monoclinic Mg₂GeSiN₄ [Pc], oxygen-for-nitrogen substitution (site 1 of 4), 1 out of 16
functional: PBE+D3
remark: doubtful: it includes the strain energy of another functional's geometry
ΔE_sub: -0.61 eV

rock-salt ZnO [Fm-3m], neutral O vacancy, 32-atom cell, Zn-rich
functional: PET-OMat-S+D3(BJ) (machine-learned potential)
E_f: 1.58 eV

rock-salt ScC [Fm3̄m], (001) surface plane, film thickness 4.6 Å
functional: PET-OMAD-S (machine-learned potential)
γ_surf: 1.41 J/m2

PdNiGe2 [Pmc21]
functional: LDA
mean atomic volume: 14.1 Å³ per atom

AgInTe2 [I-42d], (110) surface, 9.1 Å film
functional: revTPSS
remark: doubtful: it includes the strain energy of another functional's geometry
γ_surf: 0.22 J/m2

HfW2NbO8 [P2/m], neutral W vacancy, 24-atom cell
functional: WC
electronic DOS in a window of about ±0.4 eV centered on the Fermi energy: 0.309 states/eV per atom

CrB-type NiB, (001) surface plane, film thickness 7.4 Å
functional: PBEsol
electronic DOS in a window of about ±0.2 eV centered on the Fermi energy: 0.330 states/eV per atom

RuCoGeSi [P21], (100) surface, 4.6 Å film
functional: LDA
remark: doubtful
work function: 4.81 eV

hexagonal AgZn₂ [P6₃/mmc], gallium-for-zinc substitution (6-fold site), with 12.5% gallium
functional: r2SCAN
remark: doubtful: the k-mesh, or the interpolation on it, may be too coarse
unit-cell parameter a: 5.061 Å
lattice parameter c: 8.255 Å
mean distance between the dopant and its 6 nearest neighbours: 2.574 Å

orthorhombic ZnInAlO₄ [Imma]
functional: r²SCAN+rVV10
calculated maximum bandgap in the neighbourhood of the Fermi energy: 2.749 eV
calculated HOMO-LUMO energy gap ΔE_HL: 2.749 eV

rhombohedral Zn₂STe [R3m], (112̄0) surface plane, film thickness 6.1 Å
functional: PBEsol
mean nearest-neighbour (NN) spacing: 2.354 Å
vertical distance between the film's topmost and bottommost nuclei: 4.695 Å
shortest nearest-neighbor distance: 2.249 Å

orthorhombic Sn₂GeSiO₈ [Pmmm]
functional: PBEsol
unit-cell parameter a: 3.008 Å
b-axis lattice constant: 6.415 Å
lattice parameter c: 6.520 Å
theoretical density: 6.153 g/cm3
mean nearest-neighbour (NN) spacing: 1.908 Å
mean Sn–neighbor distance (6 nearest neighbors): 2.012 Å

hexagonal diamond Si [P63/mmc], (11-20) surface, 7.7 Å film, hydrogen-capped
functional: PBE0@PBE
E_vac − E_CBM: 2.64 eV

rhombohedral NiCu₃ [R3̄m], (112̄0) surface plane, film thickness 4.9 Å
functional: LDA
mean nearest-neighbour (NN) spacing: 2.372 Å
vertical distance between the film's topmost and bottommost nuclei: 3.550 Å
shortest nearest-neighbor distance: 2.326 Å

trigonal Mg₃ZnCd₂S₃Se₃ [P31m]
functional: SevenNet-0 (machine-learned potential)
formation energy: -1.01 eV/atom

monoclinic Ga₇AlP₆Sb₂ [Pm], neutral gallium antisite on the antimony site (next to 2 Al and 2 Ga), 32-atom host supercell
functional: HSEsol
remark: doubtful
net spin magnetic moment per cell: 0.000 Bohr magnetons